Computed values

rock-salt MgO with 4 Be for Mg in 16 formula units, one quasi-random cell, (001) film at -2% biaxial strain, space group P1 by r²SCAN+rVV10 (remark: not checked against measurements) → Mg-site ECoN 5.7, maximum atomic displacement of Mg relative to its ideal position 0.23 Å, maximum atomic displacement of O relative to its ideal position 0.29 Å
HfO2:Mg (Pca2₁, 3.12% cation-site substitution, 1.56% of O sites vacant for charge balance), clamped to the polar phase's (111) plane at -3% biaxial strain, in its own lowest orientation, one quasi-random Hf31MgO63 cell by r²SCAN+rVV10 → effective coordination of Mg atoms 5.5, mean interatomic distance from Mg to its bonded neighbors 2.066 Å, effective coordination of Hf atoms 6.7, mean interatomic distance from Hf to its bonded neighbors 2.107 Å, effective coordination of O atoms 3.4, mean interatomic distance from O to its bonded neighbors 2.105 Å
Hf0.5Zr0.5O2:Mg (Pca2₁, 3.12% cation-site substitution, 1.56% of O sites vacant for charge balance), clamped to the polar phase's (001) plane at -2% biaxial strain, in its own lowest orientation, one quasi-random Zr16Hf15MgO63 cell by r²SCAN+rVV10 → effective coordination of Mg atoms 5.5, mean interatomic distance from Mg to its bonded neighbors 2.105 Å, effective coordination of Hf atoms 6.7, mean interatomic distance from Hf to its bonded neighbors 2.125 Å, effective coordination of Zr atoms 6.6, mean interatomic distance from Zr to its bonded neighbors 2.140 Å
TiO2 (rutile, 8 f.u.) with Mg-for-Ti substitution (×1) and interstitial Mg (×1), lowest arrangement found, stress-free, space group P1 by r²SCAN+rVV10 (remark: not checked against measurements) → Mg-site ECoN 5.4, maximum atomic displacement of O relative to its ideal position 0.34 Å
tetragonal (P42/nmc) phase of ZrO2 doped with Mg on 6.25% of cation sites, with 3.12% of the O sites vacant for charge compensation, stress-free, one quasi-random Zr30Mg2O62 cell by r²SCAN+rVV10 → effective coordination of Mg atoms 5.0, mean interatomic distance from Mg to its bonded neighbors 2.074 Å, effective coordination of Zr atoms 6.7, mean interatomic distance from Zr to its bonded neighbors 2.152 Å, effective coordination of O atoms 3.4, mean interatomic distance from O to its bonded neighbors 2.150 Å
ZrO2:Mg (Pca2₁, 3.12% cation-site substitution, 1.56% of O sites vacant for charge balance), clamped to the polar phase's (111) plane at -3% biaxial strain, in its own lowest orientation, one quasi-random Zr31MgO63 cell by r²SCAN+rVV10 → effective coordination of Mg atoms 5.5, mean interatomic distance from Mg to its bonded neighbors 2.071 Å, effective coordination of Zr atoms 6.7, mean interatomic distance from Zr to its bonded neighbors 2.122 Å, effective coordination of O atoms 3.4, mean interatomic distance from O to its bonded neighbors 2.121 Å
Mg,Mo-codoped polar orthorhombic ZrO2 (Pca2₁) with 3.12% Mg and 3.12% Mo on the cation sites, stress-free, one quasi-random Zr30MgMoO64 cell by r²SCAN+rVV10 → effective coordination of Mg atoms 6.2, mean interatomic distance from Mg to its bonded neighbors 2.164 Å, effective coordination of Zr atoms 6.7, mean interatomic distance from Zr to its bonded neighbors 2.142 Å, effective coordination of Mo atoms 6.0, mean interatomic distance from Mo to its bonded neighbors 1.956 Å
Mg-substituted perovskite BaTiO3 (1 Mg on Ba sites per 8 formula units), stress-free, space group P4mm by r²SCAN+rVV10 (remark: not checked against measurements) → Mg-site ECoN 4, maximum atomic displacement of Mg relative to its ideal position 1.16 Å, ⟨Ti–X⟩ bond length 1.937 Å, min. Ti bond length 1.793 Å, Ti-site ECoN 5, maximum atomic displacement of Ti relative to its ideal position 0.28 Å
rutile TiO2 with 1 Mg for Ti and 1 O vacancy in 16 formula units, lowest arrangement found, stress-free, space group Cm by r²SCAN+rVV10 (remark: not checked against measurements) → Mg-site ECoN 5, maximum atomic displacement of Mg relative to its ideal position 0.26 Å, maximum atomic displacement of O relative to its ideal position 0.24 Å
Mg-doped antipolar orthorhombic Pbca Hf0.5Zr0.5O2 with 6.25% Mg on the cation sites and 3.12% charge-compensating O vacancies on the O sites, stress-free, one quasi-random Hf15Zr15Mg2O62 cell by r²SCAN+rVV10 → effective coordination of Mg atoms 5.6, mean interatomic distance from Mg to its bonded neighbors 2.114 Å, effective coordination of Hf atoms 6.7, mean interatomic distance from Hf to its bonded neighbors 2.126 Å, effective coordination of Zr atoms 6.6, mean interatomic distance from Zr to its bonded neighbors 2.142 Å
layered hexagonal (held flat) ZnO with Mg on 50% of the cation sites, with the dopants filling adjacent basal planes in turn, stress-free, Zn24Mg24O48 cell by r²SCAN+rVV10 → effective coordination of Mg atoms 4.9, mean interatomic distance from Mg to its bonded neighbors 2.031 Å, effective coordination of Zn atoms 4.7, mean interatomic distance from Zn to its bonded neighbors 2.042 Å, effective coordination of O atoms 4.8, mean interatomic distance from O to its bonded neighbors 2.037 Å
TiO2 in the rutile structure with Mg on 1 of the Ti sites and H on 2 of the interstitial sites in 16 formula units, lowest arrangement found, stress-free, space group P-1 by r²SCAN+rVV10 (remark: not checked against measurements; the rutile cell can't hold a distortion that may lower it) → Mg-site ECoN 6, maximum atomic displacement of Mg relative to its ideal position 0.00 Å, maximum atomic displacement of O relative to its ideal position 0.26 Å, ⟨H–X⟩ bond length 0.979 Å, min. H bond length 0.979 Å, H-site ECoN 1
tetragonal (P42/nmc) phase of ZrO2 doped with Mg on 6.25% of cation sites, with 3.12% of the O sites vacant for charge compensation, clamped to the polar phase's (001) plane at 0% biaxial strain, in its own lowest orientation, one quasi-random Zr30Mg2O62 cell by r²SCAN+rVV10 (remark: the tetragonal cell is distorted, and is tetragonal only on average) → effective coordination of Mg atoms 4.9, mean interatomic distance from Mg to its bonded neighbors 2.060 Å, effective coordination of Zr atoms 6.5, mean interatomic distance from Zr to its bonded neighbors 2.148 Å, effective coordination of O atoms 3.3, mean interatomic distance from O to its bonded neighbors 2.145 Å